BeZn3Se2Te2 (Pmm2), at 1.5 GPa by DFT-PBEsol → lowest Γ-point phonon frequency excluding acoustic modes (imaginary reported as negative) 46.15 cm-1, average high-frequency dielectric constant 7.932, n$_{avg}$ (long-wavelength limit, mean over directions) 2.816
BiCaBaPO$_6$ (R3, no. 146) by DFT-r2SCAN (remark: without LO-TO splitting) → highest phonon wavenumber at q = 0 (without LO–TO splitting) 747 cm-1
ZnRhMg (Amm2, no. 38) by DFT-r2SCAN → lattice parameter a 4.268 Å, b lattice parameter 3.095 Å, cell length c 13.25 Å, D$_{calc}$ 7.311 g/cm³, ⟨d$_{NN}$⟩ 2.645 Å, minimum first-shell distance around Zn 2.631 Å
VTi$_3$Zr$_2$O$_2$ (Imm2, no. 44) by PET-OMat-S (machine-learned potential) → polycrystalline transverse sound velocity 3.034 km s⁻¹, θ$_D$ from elastic constants 410.8 K
MgSr$_2$TeO$_6$ (C2/m, no. 12) by DFT-PBEsol (remark: without LO-TO splitting) → highest phonon wavenumber at q = 0 (without LO–TO splitting) 745 cm-1
InB$_3$P$_2$As$_2$ (P3m1, no. 156) by DFT-r2SCAN → D$_{calc}$ 4.658 g/cm³, ⟨d$_{NN}$⟩ 2.085 Å, lattice parameter a 3.192 Å, cell length c 14.50 Å, mean distance d$_{avg}$ of the 4 nearest atoms from the In site 3.097 Å
CaMgPd2Zn (I-4m2) by DFT-PBEsol → ρλ along the c-axis 13.36 10⁻¹⁶ Ω m²
NiAgIn4 (P4/mmm) by LAK (remark: doubtful: it includes the strain energy of another functional's geometry) → formation enthalpy -0.03 eV/atom